Calculated properties

Task: estimate the SOGGA result for the (10-10) surface of AlTiSiN (P63mc) (12.3 Å film) (remark: doubtful: a label or description may not fit the structure that was computed).
Answer: WF 3.72 eV